Simulation summary

compound  symmetry  case  functional  remark  result
C (carbon)  Fd-3m  F_C center, charge 0, spin 3/2, about C3v symmetry, nucleus: C with 4 C at 1.53 to 1.55 Å, 2.31 Å from the atom with the most spin, mean of 3 alike  HSE  a state with opposed spins is lower; not HSE06's ground state  ¹³C hyperfine A-tensor eigenvalue closest to zero 15.2 MHz; ¹³C hyperfine principal value A2 (intermediate in magnitude) 15.2 MHz; principal ¹³C hyperfine coupling constant of largest magnitude 20.8 MHz; part of the ¹³C hyperfine constant a_iso due to core-electron spin polarization -1.48 MHz
CaCu2Ge2  I4/mmm  -  TASK  not checked against measurements  total Fermi surface area, summed over both spins 24.1 Å⁻²; average Fermi velocity 9.56 ×10⁵ m/s; g(EF), electronic density of states per atom at the Fermi level 0.275 states/(eV atom)
a single Mo adatom on Mo(110) with Mg in a quarter of its top layer  -  -  GGA-PBEsol  not checked against measurements; the added element's arrangement is assumed  surface migration energy by the hopping mechanism, easiest direction 1.939 eV; exchange diffusion barrier with a surface atom 1.861 eV
YAl3N4  Cm  Fe on Y's site, an ordered alloy  DD-RSH-CAM  -  nearest-neighbour Fe–N distance, charge state -1 2.02 Å; off-center displacement of Fe (charge state -1) 0.05 Å